1. monoclinic gold cadmium indium selenide AuCd2InSe4 [Cm, #8]: r²SCAN average volume per atom 28.3 A^3/atom
2. VNb4 [C2/m]: HSE06 (remark: doubtful: it relaxed to a cell whose proportions differ from the given one's by over 8%) average volume per atom 17.0 A^3/atom
3. trigonal GeSi2 [P-3m1, #164]: vdW-DF3-opt2 average volume per atom 21.1 A^3/atom
4. Cd3Hg2Te5 [I-4m2]: r²SCAN average volume per atom 35.4 A^3/atom
5. rhombohedral titanium zirconium carbide TiZrC2 [R-3m, #166]: MACE-MPA-0 (machine-learned potential) average volume per atom 11.8 A^3/atom
6. PNO [P32]: r²SCAN average volume per atom 11.2 A^3/atom
7. orthorhombic B2Al2N3As [Cmm2, #35]: HISS average volume per atom 10.1 A^3/atom
8. Cs2Al2P2S [C2/m], +1% biaxial strain in the (001) plane: PET-OMat-S (machine-learned potential) average volume per atom 29.0 A^3/atom
9. SrYZn2Si2 [P-3m1]: optB88-vdW average volume per atom 21.9 A^3/atom
10. tetragonal gold titanium arsenide AuTi2As3 [P-4m2, #115]: HSE06 average volume per atom 17.1 A^3/atom
11. LiAgPb2I6 [R3], at 8 GPa: r2SCAN+SOC average volume per atom 30.4 A^3/atom
12. orthorhombic Ga3AsN2 [Cmc2_1, #36]: PBEsol average volume per atom 14.3 A^3/atom